{"formula": "Ta₄ZnTlC₂", "sg": "P6̄m2", "xc": "r2SCAN", "density [g/cm³]": 14.01, "mean distance to the nearest neighbour [Å]": 2.366, "lattice constant a [Å]": 3.152, "lattice constant c [Å]": 14.02, "mean distance from the Tl site to its 12 nearest neighbours [Å]": 3.100}
{"formula": "Fe₂Ru₉Pd", "sg": "P4/mmm", "xc": "r2SCAN", "remark": "doubtful", "density [g/cm³]": 11.58, "mean distance to the nearest neighbour [Å]": 2.644, "lattice constant a [Å]": 3.783, "lattice constant c [Å]": 11.30, "mean distance from the Pd site to its 12 nearest neighbours [Å]": 2.700}
{"formula": "MgCd₆S₃Se₄", "sg": "R3m", "xc": "r2SCAN", "density [g/cm³]": 6.129, "mean distance to the nearest neighbour [Å]": 2.763, "lattice constant a [Å]": 3.931, "lattice constant c [Å]": 67.48, "mean distance from the Mg site to its 6 nearest neighbours [Å]": 2.711}
{"formula": "TaCoCu₂", "sg": "Pmmn", "xc": "r2SCAN", "density [g/cm³]": 12.10, "mean distance to the nearest neighbour [Å]": 2.453, "lattice constant a [Å]": 4.313, "lattice constant b [Å]": 4.923, "lattice constant c [Å]": 4.742, "mean distance from the Co site to its 12 nearest neighbours [Å]": 2.616}
{"formula": "PdCu₅Sn₂", "sg": "Pmm2", "xc": "r2SCAN", "density [g/cm³]": 9.538, "mean distance to the nearest neighbour [Å]": 2.643, "lattice constant a [Å]": 4.356, "lattice constant b [Å]": 5.547, "lattice constant c [Å]": 4.767, "mean distance from the Pd site to its 12 nearest neighbours [Å]": 2.759}
{"formula": "MnRu4Pb3", "sg": "I4/mmm", "xc": "PBEsol", "density [g/cm³]": 13.53, "mean distance to the nearest neighbour [Å]": 2.752, "lattice constant a [Å]": 4.551, "lattice constant c [Å]": 12.81, "mean distance from the Pb site to its first shell of neighbours [Å]": 2.936}
{"formula": "Sc₃RuCoAl₃Ga", "sg": "Pm", "case": "Pm-type order, 33% pairs of dissimilar atoms", "xc": "r2SCAN", "density [g/cm³]": 4.917, "mean distance to the nearest neighbour [Å]": 2.594, "lattice constant a [Å]": 7.359, "lattice constant b [Å]": 6.394, "lattice constant c [Å]": 7.368, "β of the conventional cell [°]": 119.8}
{"formula": "Ti₃TaCN", "sg": "Amm2", "xc": "PBEsol", "density [g/cm³]": 7.652, "mean distance to the nearest neighbour [Å]": 2.079, "lattice constant a [Å]": 3.063, "lattice constant b [Å]": 6.998, "lattice constant c [Å]": 7.098, "mean distance from the Ta site to its 3 nearest neighbours [Å]": 2.140}
{"formula": "PtAg₃Au₃In₅", "sg": "P3m1", "xc": "r2SCAN", "density [g/cm³]": 10.75, "mean distance to the nearest neighbour [Å]": 2.844, "mean distance from the Pt site to its 15 nearest neighbours [Å]": 3.232}
{"formula": "RhCuZn₄", "sg": "C2/m", "xc": "r2SCAN", "density [g/cm³]": 8.966, "mean distance to the nearest neighbour [Å]": 2.616, "lattice constant a [Å]": 8.532, "lattice constant b [Å]": 3.668, "lattice constant c [Å]": 5.370, "β of the conventional cell [°]": 109.4}
{"formula": "PtGa₂SnO₆", "sg": "R3", "xc": "r2SCAN", "density [g/cm³]": 8.143, "mean distance to the nearest neighbour [Å]": 1.973, "lattice constant a [Å]": 5.262, "lattice constant c [Å]": 14.01, "mean distance from the Ga site to its 6 nearest neighbours [Å]": 2.055}
{"formula": "CaBi₃Fe₃TiO₁₂", "sg": "R3", "xc": "HSE06", "density [g/cm³]": 7.240, "mean distance to the nearest neighbour [Å]": 1.994, "lattice constant a [Å]": 5.541, "lattice constant c [Å]": 27.81, "mean distance from the Ca site to its 12 nearest neighbours [Å]": 2.834}